formula & method & D_ZFS [MHz] & anisotropic component b of the hyperfine interaction with ¹³C at C1 [MHz] \\
\hline
NV defect (q = −1) in 3C-SiC with strain components of +2%, +0.6% and 0% & VASP (PBE) & 1527 & 22.1 \\